Compound	Symmetry	Case	Method	Result
YGe3	Cmcm, orthorhombic	2 GPa	PET-OMat-S (machine-learned potential)	V/N 20 Å³ per atom
AlMo5	Cmmm	-	DFT-r2SCAN	near-Fermi-level density of states (DOS, window half-width ≈ 0.2 eV) 0.787 states/eV per atom; Voigt–Reuss–Hill shear modulus 95.74 GPa; polycrystalline Young's modulus (Hill) 252.7 GPa; ν_VRH 0.320; longitudinal sound velocity vl (polycrystalline) 6.309 km s⁻¹; S-wave velocity of the polycrystalline material 3.249 km s⁻¹
Al6P3AsSb2	P3m1	on the lattice of Ga6P3AsSb2	GW (G0W0@HSE06)	calculated smallest direct gap 1.704 eV
CaAsP2	P-1, triclinic	-	PET-OMAD-S (machine-learned potential)	wavenumber of the lowest-lying optical phonon at the Brillouin zone centre (negative if imaginary) 70.71 cm-1
ordered Hf0.8Zr0.2S1.2Se0.8	P3m1, trigonal	0.5 GPa	MACE-MPA-0+D3(BJ) (machine-learned potential)	V/N 22 Å³ per atom
LaSc6InN8	C2/m, monoclinic	-	PET-OMat-S+D3(BJ) (machine-learned potential)	wavenumber of the lowest-lying optical phonon at the Brillouin zone centre (negative if imaginary) -195.7 cm-1
ordered AlAs0.75Sb0.25	R3m, rhombohedral	uniaxial strain ∥ [0001]: +2%	DFT-HSE06	calculated energy band gap 1.2 eV
VMoNi12In2	I4/mmm, tetragonal	-	DFT-PBEsol	V/N 12 Å³ per atom
LuAlH6	R-3m, rhombohedral	8 GPa	DFT-HSE06	V/N 7 Å³ per atom
C2As2F12N2Te4	P2_1/c, monoclinic	1 GPa	HSE06+D3(BJ)	calculated energy band gap 2.0 eV
Ta8Pb	I4/mmm, tetragonal	-	HISS	calculated energy band gap 0.0 eV
Ca2TeF2	P-3m1, trigonal	-	SevenNet-l3i5 (machine-learned potential)	V/N 22 Å³ per atom